Crystal; Space group; Case; Theory; Remark; Result
orthorhombic Ni3Sb; -; in the setting with a < b; r2SCAN; not checked against measurements; "fraction of the Fermi surface area on open sheets 85 %; fraction of the total Fermi surface area in closed hole pockets 16 %"
C15 ZrMo2; -; -; r2SCAN; not checked against measurements; "fraction of the Fermi surface area on open sheets 56 %; fraction of the total Fermi surface area in closed hole pockets 44 %"
α-molybdenum disilicide; I4/mmm; -; r2SCAN; not checked against measurements; "relative Fermi surface area of closed electron-like pockets 50 %; fraction of the total Fermi surface area in closed hole pockets 50 %"
fluorite-type cobalt disilicide; Fm-3m; -; r2SCAN; not checked against measurements; fraction of the total Fermi surface area in closed hole pockets 100 %
rock-salt TaC; Fm-3m; -; r2SCAN; not checked against measurements; "fraction of the Fermi surface area on open sheets 89 %; relative Fermi surface area of closed electron-like pockets 11 %"
alpha-tungsten carbide; -; -; r2SCAN; not checked against measurements; "relative Fermi surface area of closed electron-like pockets 33 %; fraction of the total Fermi surface area in closed hole pockets 67 %"
orthorhombic Pd2B; Pnnm; -; r2SCAN; not checked against measurements; fraction of the Fermi surface area on open sheets 100 %
tetragonal CaCu2Si2; I4/mmm; -; r2SCAN; not checked against measurements; "fraction of the Fermi surface area on open sheets 90 %; fraction of the total Fermi surface area in closed hole pockets 9 %"
full-Heusler LiIrGa2; -; -; r2SCAN; not checked against measurements; "fraction of the Fermi surface area on open sheets 84 %; fraction of the total Fermi surface area in closed hole pockets 14 %; relative Fermi surface area of closed electron-like pockets 2 %"
cubic Ni2TaAl; Fm-3m; -; r2SCAN; "not checked against measurements; the lattice has imaginary phonons at 295 K in one or more functionals"; "relative Fermi surface area of closed electron-like pockets 41 %; fraction of the total Fermi surface area in closed hole pockets 59 %"
cubic LiRuIn2; Fm-3m; -; r2SCAN; not checked against measurements; "fraction of the Fermi surface area on open sheets 46 %; fraction of the total Fermi surface area in closed hole pockets 22 %; relative Fermi surface area of closed electron-like pockets 32 %"
tetragonal Nb3Be2; P4/mbm; -; r2SCAN; not checked against measurements; "fraction of the Fermi surface area on open sheets 49 %; fraction of the total Fermi surface area in closed hole pockets 49 %"
α-ThSi2-type LaSi2; I41/amd; -; r2SCAN; not checked against measurements; "fraction of the Fermi surface area on open sheets 94 %; fraction of the total Fermi surface area in closed hole pockets 4 %; relative Fermi surface area of closed electron-like pockets 2 %"
hexagonal SrAu5; P6/mmm; -; r2SCAN; not checked against measurements; "fraction of the Fermi surface area on open sheets 61 %; fraction of the total Fermi surface area in closed hole pockets 9 %; relative Fermi surface area of closed electron-like pockets 30 %"
HfMo2; Fd-3m; -; r2SCAN; not checked against measurements; "fraction of the Fermi surface area on open sheets 56 %; fraction of the total Fermi surface area in closed hole pockets 44 %"
hexagonal ZrCuGa; P63/mmc; -; r2SCAN; "not checked against measurements; the lattice has imaginary phonons at 295 K in one or more functionals"; "fraction of the Fermi surface area on open sheets 41 %; fraction of the total Fermi surface area in closed hole pockets 60 %"
C40 tantalum disilicide; P6222; -; r2SCAN; not checked against measurements; "fraction of the Fermi surface area on open sheets 82 %; fraction of the total Fermi surface area in closed hole pockets 18 %"
hexagonal LiPd; P-6m2; -; r2SCAN; not checked against measurements; "fraction of the Fermi surface area on open sheets 79 %; relative Fermi surface area of closed electron-like pockets 21 %"
cubic Cu2HfIn; Fm-3m; -; r2SCAN; not checked against measurements; fraction of the Fermi surface area on open sheets 100 %
L12 NbRu3; -; -; r2SCAN; not checked against measurements; "fraction of the Fermi surface area on open sheets 42 %; fraction of the total Fermi surface area in closed hole pockets 53 %; relative Fermi surface area of closed electron-like pockets 6 %"
B2 IrAl; Pm-3m; -; r2SCAN; not checked against measurements; "fraction of the total Fermi surface area in closed hole pockets 48 %; relative Fermi surface area of closed electron-like pockets 52 %"